First-principles data

cubic manganese(111) (#225), film 14.0 angstroms in thickness / DFT (r2SCAN) (remark: doubtful) / surface energy per unit area 2.85 J m-2
monoclinic Sb4SSeTe4 (#6), 2D slab, 1-layer / HSE06@PBE / theoretical minimum direct band gap 1.225 eV
tetragonal AlIn (#123) / AM05 / theoretical band gap 0.00 eV
1T-tin diselenide (#164), 2D slab, 5-layer stack / PBE+D3 / EA 5.33 eV; vs experimental value: SnSe2 (P-3m1): electron affinity = 5.18 eV (n-type)
monoclinic Li3AlGa2S3Se3 (#8) / DFT (PBEsol) / E_form -0.94 eV per atom
cubic Ga3BAs4 (#215) / PBE0@PBE / theoretical band gap 1.81 eV
orthorhombic La2Ni2Ga3Al(100) (#65), film 10.6 angstroms in thickness / DFT (PBE) / mean nearest-neighbour distance 2.608 angstrom / height difference between the highest and lowest nuclei in the film 8.735 angstrom / closest atom–atom distance 2.363 angstrom
hexagonal Al3V3N8 (#174), neutral Va_N (next to 3 Al), 28-site supercell / DFT (PBE) (remark: doubtful) / DOS near EF (about ±0.4 eV) 0.210 states/eV per atom
tetragonal MgTaNbO6 (#113) / DFT (r2SCAN) / a-axis lattice constant 4.726 angstrom / lattice constant c 9.187 angstrom
rhombohedral MoSeTe (#160), 2D slab, 4-layer stack / PBE+D3(BJ) (remark: doubtful) / electron work function 5.39 eV
tetragonal Al2AsP (#115), neutral As_P, 32-site supercell / DFT (PBE) / theoretical largest eigenvalue gap in the neighborhood of the Fermi level 1.274 eV / theoretical gap between the highest occupied and lowest unoccupied levels 1.274 eV
rhombohedral TlBiSeTe (#160) / DFT-LDA / a-axis lattice constant 4.328 angstrom / lattice constant c 22.10 angstrom / calculated density 8.613 g/cm³ / mean nearest-neighbour distance 3.024 angstrom / closest atom–atom distance 2.973 angstrom
B2 MgSc (#221), neutral Mg_Sc, 32-site supercell / DFT (PBEsol) / DOS near EF (about ±0.4 eV) 1.073 states/eV per atom
NbS2 (P63/mmc), sheet, 1 layer / PBE+D3(BJ) / mean nearest-neighbour distance 2.474 angstrom / thickness excluding van der Waals radii 3.133 angstrom / a-axis lattice constant 3.316 angstrom
Ru2PSb (Pmn21), (100) surface, 4.7 Å film / DFT (PBEsol) / DOS near EF (about ±0.2 eV) 1.017 states/eV per atom
β-tin silicon (#141), neutral v_Si, 32-site supercell, all Δμ = 0 relative to the elemental phases / DFT (PBE) (remark: doubtful: it includes the strain energy of another functional's geometry) / E_f 0.92 eV; vs experimental value: Si (Fd-3m): vacancy formation energy = 3.85 eV (neutral vacancy)
2H-SiC (P63mc), (10-10) surface, 21.4 Å film, hydrogen-capped / PBE+D3(BJ) / ionisation energy 4.92 eV
monoclinic TiGeSi(001) (#15), film 10.8 angstroms in thickness / DFT (PBEsol) / mean nearest-neighbour distance 2.551 angstrom / height difference between the highest and lowest nuclei in the film 9.009 angstrom / closest atom–atom distance 2.477 angstrom
triclinic Sn2Ge4TeSe5 (#1) / SevenNet-l3i5 (machine-learned potential) / V/N 26.3 Å^3/atom
rhombohedral InScZnO4 (#160), neutral v_O (next to 3 In and 1 Zn), 28-site supercell / HSEsol / theoretical largest eigenvalue gap in the neighborhood of the Fermi level 2.153 eV / theoretical gap between the highest occupied and lowest unoccupied levels 2.153 eV
rutile HfO2 (P42/mnm), (001) surface, 8.0 Å film / HSE03 / theoretical minimum direct band gap 4.342 eV; vs experimental value: bulk HfO2 (phase not stated): smallest direct gap = 5.9 eV
CuAl4, (001) slab, approximately 12 Å thick, {311} in cubic notation / DFT (PBE) / electron work function 4.25 eV
tetragonal HfTiC2(110) (#123), film 6.7 angstroms in thickness / DFT (PBEsol) / surface energy per unit area 1.87 J m-2
chalcopyrite-type zinc germanium phosphide / DFT-LDA / largest normal-mode wavenumber at the simulation cell's Brillouin-zone center 394.9 cm⁻¹